Computed values

HSE06 on r2SCAN geometries gives vacancy-assisted silver migration in dimolybdenum carbide (Mo₂C) (Pbcn, orthorhombic) (substituting for Mo, with an Mo vacancy partner, cell setting a < c < b) (remark: not checked against measurements; a hybrid on so coarse a k-mesh is unreliable in a metal; activation energies built on it missed their lab check) a 3D migration barrier of 3.29 eV.